Simulation summary

We ran DFT-PBEsol on CaMgTl₂BrCl₅ (space group P1) (under 4 GPa) and found that its a is 6.779 angstrom, its cell parameter along the b axis is 6.779 angstrom, its c-axis length is 7.111 angstrom, its ρ is 5.025 g/cc, its average distance from each atom to its closest neighbor is 2.591 angstrom and its distance from calcium to the closest atom in its first coordination shell is 2.591 angstrom.

When ScAl5N6 (space group P-4m2) (-0.8% biaxial strain in the (110) plane) is calculated with evGW@r2SCAN (remark: doubtful: the result may have an error that comes from the set-up or the analysis), the theoretical direct gap Eg,dir is 4.614 eV.

We ran vdW-DF-cx on Ga₃AlNSb₃ (space group Cm) (remark: doubtful: it includes the strain energy of another functional's geometry) and found that its formation enthalpy is -0.09 eV/atom.

We ran DFT-PBEsol on BiGaO₃ (space group Pcca) (uniaxial [001] strain of -1.2%) (remark: without LO-TO splitting) and found that its top zone-centre optical mode is 706 1/cm.